At the r2SCAN meta-GGA level, Ba4Mn2O7 (Cmce, orthorhombic) shows a K0 of 96 GPa.

At the r2SCAN+rVV10 level, MgMo3Te4I4 (R3m, rhombohedral) shows a K0 of 36 GPa.

At the r2SCAN+rVV10 level, K3AgAl4O8 (P2_1/c, monoclinic) shows a K0 of 85 GPa.

According to r2SCAN meta-GGA, β-CdTeO3 (Pnma, orthorhombic) has a K0 of 56 GPa.

According to r2SCAN meta-GGA, LiZn2GaO4 (I-42m, tetragonal) has a K0 of 120 GPa.

According to r2SCAN+U, K2CoV2O7 (P-421m) has a K0 of 42 GPa.

According to r2SCAN meta-GGA, CdTaNbO6 (P3, trigonal) has a K0 of 129 GPa.

According to DFT (PBEsol), Rb4Bi3SbF16 (P1, triclinic) has a K0 of 26 GPa.